DFT results

- triclinic Hg3V2O6(011) slab [P-1]: r2SCAN ionisation energy 7.12 eV
- orthorhombic Ga2Se3(130) slab: r2SCAN+rVV10 ionisation energy 6.26 eV
- AgGaHfS4 [Imma], (101) surface: r2SCAN+rVV10 ionisation energy 4.75 eV
- Hg3CdTe4 [P-43m], (100) surface: r2SCAN+rVV10 ionisation energy 5.36 eV
- orthorhombic Y5Si3N9(110) slab [Cmce]: r2SCAN ionisation energy 4.62 eV
- tetragonal NaTh2Si6N11(110) slab [P4bm]: r2SCAN ionisation energy 3.65 eV
- monoclinic Li2ZnNi2TiO6(131) slab [C2/m]: r2SCAN ionisation energy 4.91 eV
- trigonal Co4Rh2O9(01-12) slab [P-3c1], without spin polarization: r2SCAN ionisation energy 5.34 eV
- rhombohedral ZrBr2(0001) slab [R-3m]: r2SCAN+rVV10 ionisation energy 3.85 eV
- triclinic Al2Si2O7(010) slab [P-1]: r2SCAN ionisation energy 8.50 eV
- tetragonal BaSrHgSn(101) slab [P4/nmm]: r2SCAN ionisation energy 2.73 eV
- monoclinic CdBe2Te3(010) slab [Cc]: r2SCAN+rVV10 ionisation energy 5.41 eV
- cubic Tl3VSe4(110) slab [I-43m]: r2SCAN ionisation energy 5.35 eV
- monoclinic CaO2(10-1) slab [C2/c]: r2SCAN ionisation energy 5.02 eV
- trigonal CaMgTe2(10-12) slab [P-3m1]: r2SCAN+rVV10 ionisation energy 4.65 eV
- α-PbO2-type GeO2 [Pbcn], (021) surface: r2SCAN ionisation energy 8.43 eV
- orthorhombic Na2NiTiO4(010) slab [Pbcm]: r2SCAN+U ionisation energy 4.04 eV
- tetragonal CaIn4Te3(110) slab [I4/mcm]: r2SCAN ionisation energy 4.09 eV
- trigonal WBSe3(0001) slab [P-3m1]: r2SCAN+rVV10 ionisation energy 5.05 eV
- orthorhombic MgSiN2(100) slab [Pna21]: r2SCAN ionisation energy 5.04 eV
- Mg2ZnN2 [P63/mmc], (10-10) surface: r2SCAN ionisation energy 3.40 eV
- Ca3As2O6 [P21/c], (010) surface: r2SCAN ionisation energy 5.65 eV
- tetragonal Be2Si5N8(103) slab [P-42m]: r2SCAN ionisation energy 6.04 eV
- cubic PtS2(111) slab [Fd-3m]: r2SCAN ionisation energy 5.53 eV
- PrFeN2 [Cmcm], (130) surface: r2SCAN (remark: 4f levels left out) ionisation energy 2.99 eV
- orthorhombic InSBr(001) slab [Pbca]: r2SCAN ionisation energy 7.48 eV
- tetragonal GaO(101) slab [I4/mmm]: r2SCAN ionisation energy 5.37 eV
- cubic ZnSn3O4(111) slab [Fm-3m]: r2SCAN ionisation energy 4.45 eV
- orthorhombic Be2PN3(100) slab [Cmc21]: r2SCAN+rVV10 ionisation energy 6.47 eV
- monoclinic CoAl(BO3)2(11-2) slab [P2/c], without spin polarization: r2SCAN ionisation energy 7.10 eV
- trigonal Ni2Cr2Ge2O9(0001) slab [P-3c1]: r2SCAN+U ionisation energy 5.92 eV
- MnGe3O8 [Cmmm], (010) surface: r2SCAN ionisation energy 7.72 eV